rhombohedral SnV<sub>6</sub>O<sub>12</sub> (R-3) was studied in DFT-r2SCAN, where its calculated density equals 5.39 g/cc, its formation energy with respect to competing phases equals 69 meV atom⁻¹, its cohesive energy equals 5.92 eV atom⁻¹ and its DOS(E<sub>F</sub>) equals 0.34 per eV per atom.

Within DFT-r2SCAN, tetragonal Fe<sub>3</sub>B<sub>2</sub> (P4/mbm) is found to have a maximum magnetic moment on an individual atom of 2.67 μB, a J<sub>s</sub> of 1.90 T, a spin polarization ratio at the Fermi energy (absolute value) of 32 % and an energy of the lowest non-ferromagnetic order relative to the ferromagnetic state of 125 meV per magnetic atom.

A (0001)-oriented surface of hexagonal Nb<sub>3</sub>VS<sub>6</sub> (P6<sub>3</sub>22) was studied in DFT-r2SCAN (remark: on (0001), N next to V, H to S), where its ΔE‡_diss(NH<sub>3</sub>*, r²SCAN) equals 1.04 eV, its adsorption energy ΔE<sub>ads</sub> of NH<sub>3</sub> dissociated into neighboring fragments, calculated with r2SCAN equals -0.85 eV and its r²SCAN transition state energy for dissociative chemisorption of NH<sub>3</sub> equals -0.484 eV.

trigonal Ba<sub>8</sub>Zr<sub>3</sub>Sb<sub>4</sub>O<sub>24</sub> (P-3m1) (carriers: electrons) was studied in HSE06 with spin-orbit coupling where it matters, at 300 K, where its m*<sub>DOS</sub>,e (HSE06) equals 2.11 m_e.

Within DFT-r2SCAN, hexagonal KSnAs (P6<sub>3</sub>mc) is found to have a formation energy from the elements of -0.5 eV atom⁻¹.

cubic ReNi (Pm-3m) was studied in DFT-r2SCAN, where its calculated density equals 16.22 g/cc, its formation energy with respect to competing phases equals 431 meV atom⁻¹, its cohesive energy equals 5.75 eV atom⁻¹ and its DOS(E<sub>F</sub>) equals 1.43 per eV per atom.

Within DFT-r2SCAN, orthorhombic Pr<sub>2</sub>Ni<sub>2</sub>Sn (Immm) is found to have an atomic volume of 22 Å³/atom.

Within DFT-r2SCAN, a neutral Zn vacancy in CaZnSnS4 (Fdd2) is found to have a vacancy-induced Δμ<sub>tot</sub> of 0.00 μB.